First-principles data

hybrid DFT (HSE06) gives oxygen-site fluorine complexed with hafnium-site strontium in monoclinic hafnium oxide (P21/c) (charge 0, spin 1/2, on the O site with 3 Hf at a mean 2.08 Å, about C1 symmetry, nucleus: F with 2 Hf at 2.07 to 2.20 Å and 1 Sr at 2.30 Å, part of the defect, 3.09 Å from the atom with the most spin) (remark: this charge is never the stable one) a Voronoi spin population of the atom of 0.000 electrons. PBEsol on HSE06 geometries predicts that C on Si's site next to Te on Si's site in diamond cubic Si (Fd-3m) (charge +1, spin 1/2, about C3v symmetry, nucleus: Te with 3 Si at 2.58 Å, part of the defect, 2.97 Å from the atom with the most spin) (remark: sensitive to the k-mesh) has a Voronoi spin population of the atom of 0.022 electrons. r2SCAN on HSE06 geometries predicts that carbon-site chlorine complexed with silicon-site titanium in 4H-silicon carbide (P63mc) (4H polytype, charge +2, spin 1/2, on the quasi-cubic site of C and the quasi-cubic site of Si, about Cs symmetry, nucleus: C with 3 Si at 1.83 to 1.88 Å and 1 Ti at 1.96 Å, 1.96 Å from the atom with the most spin) has a Voronoi spin population of the atom of -0.013 electrons. DD-PBE0 on HSE06 geometries gives zirconium-site lanthanum complexed with oxygen-site nitrogen in ordered Hf0.5Zr0.5O2 (Pc) (polar orthorhombic phase, Hf and Zr in alternate (001) planes, charge +1, spin 1/2, on the O site with 2 Hf and 2 Zr at a mean 2.19 Å, about C1 symmetry, nucleus: Hf with 7 O at 1.99 to 2.45 Å and 1 N at 2.14 Å, 2.14 Å from the atom with the most spin) a Voronoi spin population of the atom of -0.004 electrons. DD-PBE0 on HSE06 geometries gives silicon-site boron complexed with silicon-site titanium in beta-silicon nitride (P63/m) (charge 0, spin 1/2, about Cs symmetry, nucleus: Ti with 4 N at 1.86 to 1.96 Å, part of the defect, 1.96 Å from the atom with the most spin) a Voronoi spin population of the atom of -0.014 electrons. PBEsol on HSE06 geometries predicts that tin-site aluminum complexed with tin-site niobium in rutile tin dioxide (P42/mnm) (charge +1, spin 1/2, about Cs symmetry, nucleus: Sn with 6 O at 2.03 to 2.25 Å, 2.25 Å from the atom with the most spin) has a Voronoi spin population of the atom of -0.006 electrons. PBEsol on HSE06 geometries gives hafnium-site titanium complexed with a missing oxygen atom in zircon-type hafnium silicate (charge -2, spin 1, about Cs symmetry, nucleus: Ti with 6 O at 2.21 to 2.55 Å, part of the defect and with the most spin) a Voronoi spin population of the atom of 1.502 electrons.